Calculated properties

vacuum-separated HfO2 (100) slab containing 6 cation layers and constructed from the monoclinic structure (space group P21/c), 1 substitutional (NH)_O per 27 Å² of each surface by r2SCAN+rVV10 (remark: not checked against measurements) => surface stress component parallel to the 5.18 Å lattice vector (positive = tensile) -0.54 N/m, surface stress perpendicular to the 5.18 Å cell edge (tensile positive) -2.22 N/m, absolute shear surface stress along the 5.18 Å lattice vector 0.48 N/m